Computed values

* Mg2VO3 (space group Immm): DFT (PBEsol) electron effective mass 0.39 m_e
* B7NP6 (space group No. 146): DFT (r2SCAN) electron effective mass 0.32 m_e
* BaCaO2 (space group No. 194): DFT-LDA electron effective mass 0.66 m_e
* Ba3Sr3B2P2O6 (space group No. 187): DFT (PBEsol) electron effective mass 0.94 m_e
* CsNaCl2 (space group No. 129): WC electron effective mass 0.42 m_e
* FeTaO4 (space group F222): hybrid DFT (HSE06) electron effective mass 0.59 m_e
* Si7C5 (space group P31m): TASK electron effective mass 0.33 m_e
* MgCd2ZnS4 (space group No. 111): DFT-LDA electron effective mass 0.17 m_e